Computed values

In₂Ga₂Te₂SeS in Cm, No. 8 was studied in DFT (LDA) (remark: doubtful: it includes the strain energy of another functional's geometry), where its energy of mixing from In4Te2SeS and Ga4Te2SeS in the Cm structure equals 5.496 meV/atom.
In₃GaTe₂SeS in Cm, No. 8 was studied in r2SCAN+D4 (remark: doubtful: it includes the strain energy of another functional's geometry), where its energy of mixing from In4Te2SeS and Ga4Te2SeS in the Cm structure equals -1.438 meV/atom.